Computed values

Q: What does ωB97X-D3(BJ) give for the protonolysis reaction SiHCl₃(g) + CH₃CH₂OH(g) → SiCl₃OCH₂CH₃(g) + H₂(g)?
A: The Si-H distance (reacting bond in the first reactant) is 1.47 Å, the Si-H Mayer bond order (reacting bond in the first reactant) is 0.94, the Hirshfeld charge on the Si in the first reactant is 0.35 e, the H-O distance (reacting bond in the second reactant) is 0.96 Å and the H-O Mayer bond order (reacting bond in the second reactant) is 0.98.

Task: estimate the B3LYP-D4/C-PCM result for the second transition state in the aqueous oxidation of the Si-H bond of SiF3-H by H2SO5 (3 further explicit waters, etchant at 1 mol/L, its parts already together, multistep oxidation; at this point: H-O forms, Si-H breaks, O-O breaks and H transfer).
Answer: Si-H distance (bond to the leaving group) 1.555 Å and magnitude of the imaginary frequency 587 cm-1

Q: What does B3LYP-D4/C-PCM give for the intermediate in the aqueous oxidation of the Si-H bond of Si(OH)3-H by H2O2 with NH3 (3 further explicit waters, etchant at 1 mol/L, its parts already together, multistep oxidation; at this point: adduct)?
A: The Si-H distance (bond to the leaving group) is 1.490 Å.

Task: estimate the B3LYP-D4/C-PCM result for the transition state in the aqueous cleavage of the Si-H bond of Si(SiH3)2(OH)-H (a cluster model of silicon) by acid hydrolysis with H3O⁺ (3 further explicit waters, etchant at 1 mol/L, direct path with no adduct; at this point: Si-O forms, Si-H breaks and 2 H transfers).
Answer: Si-H distance (bond to the leaving group) 1.739 Å, magnitude of the imaginary frequency 821 cm-1, Si-O distance (forming bond) 1.929 Å and angle between the forming bond and the bond to the leaving group 175 degrees

Q: What does B3LYP-D4/C-PCM give for the second transition state in the aqueous cleavage of the Si-H bond of Si(SiH3)3-H (a cluster model of silicon) by HF2⁻ (4 further explicit waters, etchant at 1 mol/L, associative path; at this point: Si-H breaks and H transfer)?
A: The Si-H distance (bond to the leaving group) is 1.923 Å and the magnitude of the imaginary frequency is 399 cm-1.

Q: What does B3LYP-D4/C-PCM give for the intermediate in the aqueous cleavage of the Si-H bond of Si(OH)3-H by HF2⁻ with NH4⁺ (3 further explicit waters, etchant at 1 mol/L, its parts already together, associative path; at this point: adduct)?
A: The Si-H distance (bond to the leaving group) is 1.478 Å, the Si-F distance (new bond) is 1.781 Å and the angle between the new bond and the bond to the leaving group is 89 degrees.

Q: What does B3LYP-D4/C-PCM give for the second transition state in the aqueous cleavage of the Si-H bond of Si(OSiH3)2(SiH3)-H (a cluster model of silicon's native oxide) by water (helped by NH3) (3 further explicit waters, etchant at 1 mol/L, associative path; at this point: Si-H breaks and H transfer)?
A: The Si-H distance (bond to the leaving group) is 1.988 Å and the magnitude of the imaginary frequency is 1120 cm-1.

Task: estimate the B3LYP-D4/C-PCM result for the first transition state in the aqueous cleavage of the Si-H bond of Si(SiH3)(OH)2-H (a cluster model of silicon) by HF2⁻ with NH4⁺ (3 further explicit waters, etchant at 1 mol/L, its parts already together, associative path; at this point: Si-F forms).
Answer: Si-H distance (bond to the leaving group) 1.480 Å, magnitude of the imaginary frequency 78 cm-1, Si-F distance (forming bond) 2.488 Å and angle between the forming bond and the bond to the leaving group 79 degrees